First-principles data

Q: What does DFT (r2SCAN) give for orthorhombic calcium zirconate (Pnma) (+1.6% uniaxial strain along [010])?
A: The optical transition energy (median) is 8.678 eV, the energy relative to the unstrained structure is 2.396 meV per atom and the uniaxial stress (+ tensile, − compressive) is 3.897 GPa.

Q: What does DFT (PBEsol) give for Sr3PbSn2O9 (P-3m1)?
A: The optical transition energy (median) is 7.085 eV.

Task: estimate the HSE06+BSE result for CaSiF6 (R-3) (-1% uniaxial strain along [0001]).
Answer: optical transition energy (median) 13.44 eV

Q: What does mTASK give for Mg₂SnSiAs₄ (I4̄)?
A: The optical transition energy (median) is 5.437 eV.

Q: What does TASK give for GaAl₄N₂P₃ (I4̄m2)?
A: The optical transition energy (median) is 6.445 eV.

Q: What does DFT (r2SCAN) give for BeCu2GeS4 (I-4)?
A: The optical transition energy (median) is 5.457 eV.

Q: What does EV93 give for InNbP₂O₈ (C2/m) (at 9 GPa)?
A: The optical transition energy (median) is 4.882 eV.

Q: What does MS1 give for PbGeP₂ (I4̄2d)?
A: The optical transition energy (median) is 2.479 eV.

Task: estimate the DFT (PBEsol) result for Be₆CdHgSe₈ (F4̄3m) (on the lattice of Be6CdHgS8).
Answer: optical transition energy (median) 6.050 eV

Task: estimate the DFT (PBEsol) result for lead titanate (PbTiO₃) (R3m) (on the lattice of PbHfO3).
Answer: optical transition energy (median) 5.599 eV

Q: What does DFT (PBEsol) give for CaBF₅ (Pmn2₁)?
A: The optical transition energy (median) is 16.04 eV.

Q: What does MN15-L give for post-perovskite magnesium metagermanate?
A: The optical transition energy (median) is 12.27 eV.

Q: What does rev-vdW-DF2 give for lutetium sulfide (Lu₂S₃) (Pnma) (on the lattice of Sb2S3)?
A: The optical transition energy (median) is 4.931 eV.

Q: What does G0W0+BSE give for In₂SnF₄ (I4/mmm)?
A: The optical transition energy (median) is 3.967 eV.

Task: estimate the DFT (r2SCAN) result for Ni2In-type strontium fluoride (at 6 GPa).
Answer: optical transition energy (median) 14.76 eV

Task: estimate the DFT (LDA) result for MgLi₂SiS₄ (I4̄2m).
Answer: optical transition energy (median) 6.945 eV

Q: What does SCAN give for åkermanite (dicalcium magnesium disilicate)?
A: The optical transition energy (median) is 11.89 eV.

Task: estimate the GAM result for barium metaniobate (BaNb₂O₆) (Pmma).
Answer: optical transition energy (median) 5.512 eV

Task: estimate the r²SCAN+rVV10 result for molybdenum trioxide-II (P2₁/m) (+4.5% shear strain between [100] and [010]).
Answer: optical transition energy (median) 5.892 eV, energy relative to the unstrained structure 5.569 meV per atom and shear stress 3.213 GPa

Q: What does DFT (r2SCAN) give for HgSb₂SeSCl₂ (Cm)?
A: The optical transition energy (median) is 4.245 eV.

Q: What does DFT (PBEsol) give for K₂PdS₂ (Cmc2₁)?
A: The optical transition energy (median) is 4.379 eV.

Q: What does HSE06+BSE give for Cs₂Ba₂PAs (P4mm)?
A: The optical transition energy (median) is 3.508 eV.

Q: What does DFT (PBEsol) give for α-PbO2-type tin dioxide?
A: The optical transition energy (median) is 8.175 eV.

Q: What does r²SCAN+D3(BJ) give for selenium dioxide (SeO₂) (Pmc2₁) (-1.5% biaxial strain in the (100) plane)?
A: The optical transition energy (median) is 7.248 eV, the energy relative to the unstrained structure is 1.872 meV per atom and the average in-plane stress (σ_xx + σ_yy)/2 (tensile > 0) is -1.026 GPa.